Calculated properties

amorphous In-Ga-O with In:Ga = 2:1, In atom (bonded to 6 O; 3.02 Å from the defect) at an O vacancy holding two H (charge 0; as two H on metals; the missing O was bonded to 1 In and 2 Ga; nearest metals Ga at 1.9 Å, Ga at 2.0 Å, In at 2.5 Å, In at 3.1 Å and In at 3.3 Å) by LAK on r2SCAN geometries (remark: such values missed their lab check, which had only other elements; a learned potential made the glass; the sign means little, as η is near 1) -> quadrupole coupling C_Q of ¹¹⁵In 213 MHz
amorphous In-Zn-O with In:Zn = 5:1, In atom (bonded to 5 O at 2.08 to 2.24 Å), pristine, quenched model 6 by LAK on r2SCAN geometries (remark: such values missed their lab check, which had only other elements; a learned potential made the glass) -> quadrupole coupling C_Q of ¹¹⁵In 252 MHz
amorphous In-Zn oxide (In:Zn = 2:1), In atom (bonded to 6 O; 2.87 Å from the defect) at interstitial H (charge -1; as a hydroxyl; nearest metals Zn at 2.4 Å, Zn at 2.7 Å, Zn at 2.7 Å, In at 2.8 Å and In at 2.9 Å) by LAK on r2SCAN geometries (remark: such values missed their lab check, which had only other elements; a learned potential made the glass; it may ionize in a larger cell; metals trap two of the electrons, and in HSE06 such forms are almost never as stable as charge +1; includes a lasting rearrangement of the glass) -> quadrupole coupling C_Q of ¹¹⁵In 99 MHz